Simulation summary

Formula  Symmetry  System  Method  Remark  Result
ordered Ba0.5Sr0.5Te  R-3m, no. 166  uniaxial [11-20] strain of -1.5%  r2SCAN  -  lowest optical phonon at the zone centre (negative if imaginary) 78.17 cm⁻¹; mean electronic relative permittivity 5.366; long-wavelength refractive index (mean over directions) 2.316
Cs2SrSnTe4  I-42m, no. 121  -  PBEsol  -  lowest optical phonon at the zone centre (negative if imaginary) 38.73 cm⁻¹
ordered Cs0.5Rb0.25K0.25F  P2/m, no. 10  in the unit cell of Cs2RbTlF4  PET-MAD-S 1.6+D3(BJ) (machine-learned potential)  -  lowest optical phonon at the zone centre (negative if imaginary) 43.26 cm⁻¹
TaPd  P4/nmm  +3% biaxial strain in the (001) plane, other dimensions held  EAM (force field)  doubtful: it relaxed to a cell whose proportions differ from the given one's by over 8%  lowest optical phonon at the zone centre (negative if imaginary) 102.7 cm⁻¹
Hg2Zn4Se3Te3  P3m1, no. 156  -  r2SCAN  -  lowest optical phonon at the zone centre (negative if imaginary) 17.87 cm⁻¹
Li2BaSnO4  I-42m, no. 121  -  SevenNet-l3i5 (machine-learned potential)  -  lowest optical phonon at the zone centre (negative if imaginary) 126.2 cm⁻¹
TiZr2S3Se3  P3m1, no. 156  in the unit cell of HfZr2S3Se3  rVV10  -  lowest optical phonon at the zone centre (negative if imaginary) -77.37 cm⁻¹
Ba3NiO4  R-3c, no. 167  uniaxial [11-20] strain of -2.4%  HSE06  -  lowest optical phonon at the zone centre (negative if imaginary) -622.7 cm⁻¹
P2Se  P2_1/m, no. 11  -  rev-vdW-DF2  -  lowest optical phonon at the zone centre (negative if imaginary) 72.14 cm⁻¹
SnSi3  Cm  +3% biaxial strain in the (001) plane  SevenNet-0 (machine-learned potential)  -  lowest optical phonon at the zone centre (negative if imaginary) 66.96 cm⁻¹
HfNbRuZn  I4/mmm  +3.38% shear strain between [001] and [110]  r2SCAN  -  lowest optical phonon at the zone centre (negative if imaginary) 97.57 cm⁻¹
Nb3TiMo4  P4/mmm, no. 123  -  PBEsol  -  lowest optical phonon at the zone centre (negative if imaginary) 57.74 cm⁻¹
Ba2N2Te  C2/m  -  MACE-MPA-0 (machine-learned potential)  -  lowest optical phonon at the zone centre (negative if imaginary) 62.55 cm⁻¹
PbPdPt2O6  Cmmm, no. 65  -  r2SCAN  -  lowest optical phonon at the zone centre (negative if imaginary) 76.32 cm⁻¹
ordered In0.25Ga0.75Te0.75Se0.25  P3m1, no. 156  biaxially strained by -0.75% in the (0001) plane  rVV10  -  lowest optical phonon at the zone centre (negative if imaginary) 16.59 cm⁻¹
LuCoZn  Imma  -  PET-OMat-S (machine-learned potential)  -  lowest optical phonon at the zone centre (negative if imaginary) 42.18 cm⁻¹
Zr2RuIn  P4/mmm, no. 123  -  PET-OMAD-S (machine-learned potential)  -  lowest optical phonon at the zone centre (negative if imaginary) 89.31 cm⁻¹
ordered Ba2AsCl0.5Br0.5  P2/m, no. 10  in the unit cell of Sr4As2ClBr  SevenNet-l3i5 (machine-learned potential)  -  lowest optical phonon at the zone centre (negative if imaginary) 22.36 cm⁻¹
ordered MgAs0.5P3.5  P1, no. 1  +2% biaxial (001) strain at constant perpendicular cell length  PET-MAD-S 1.6 (machine-learned potential)  -  lowest optical phonon at the zone centre (negative if imaginary) 97.09 cm⁻¹
Na2RbRhCl6  R3, no. 146  -  HSE06  -  lowest optical phonon at the zone centre (negative if imaginary) 54.70 cm⁻¹
SnSeTe  P-3m1, no. 164  in the unit cell of PtSeTe  rVV10  -  lowest optical phonon at the zone centre (negative if imaginary) 66.19 cm⁻¹
Al6WO12  R-3, no. 148  -  PBEsol  -  lowest optical phonon at the zone centre (negative if imaginary) 186.0 cm⁻¹
GaAl3N3P  Amm2, no. 38  at p = 1.5 GPa  PBEsol  -  lowest optical phonon at the zone centre (negative if imaginary) 89.11 cm⁻¹
BaRhPO6  P312, no. 149  -  r2SCAN  -  lowest optical phonon at the zone centre (negative if imaginary) 93.54 cm⁻¹